First-principles data

(111)-oriented polar orthorhombic Hf0.5Zr0.5O2 (space group Pca2_1) between short-circuited (0001)-oriented ruthenium electrodes, 6 cation planes thick, ordered alloy, hcp Ru strained to fit the film, abrupt single-domain model, polarization counted from cubic fluorite, with Al in place of the metal of the electrode's first plane at its top interface, polarized away from the top interface, planes counted from the interface that the polarization points away from
functional: r²SCAN+rVV10
remark: not checked against measurements
cation–anion polar displacement along the film normal in cation plane 1: 0.21 angstrom
cation–anion polar displacement along the film normal in cation plane 2: 0.22 angstrom
cation–anion polar displacement along the film normal in cation plane 3: 0.21 angstrom
cation–anion polar displacement along the film normal in cation plane 4: 0.21 angstrom
cation–anion polar displacement along the film normal in cation plane 5: 0.21 angstrom
cation–anion polar displacement along the film normal in cation plane 6: 0.26 angstrom